r2SCAN predicts that a (102) slab of Ag2Bi2Ca in P4/nmm, #129 has a work function φ of 3.9 eV.
r2SCAN+rVV10 predicts that a (110) slab of Re2TaTi in Fm-3m, #225 has a surface formation energy of 3.6 J/m^2.
r2SCAN predicts that the (105) surface of Ti4Rh3 in I4/mmm has a work function φ of 3.9 eV.
r2SCAN predicts that a (021) slab of Ni3Ta in Pmmn, #59 (spin polarisation off) has a surface formation energy of 2.7 J/m^2.